Formula, Symmetry, Functional, Result
tetragonal YSi2, -, linear response in PBEsol, electron-phonon coupling λ 0.68
monoclinic Ga2AlAsTe3, "Cm, #8", G₀W₀@r²SCAN (with r²SCAN's spin-orbit coupling added), theoretical least direct gap by G0W0 with spin-orbit coupling 1.01 eV; theoretical excess of the least direct gap over the band gap by G0W0 with spin-orbit coupling 0.00 eV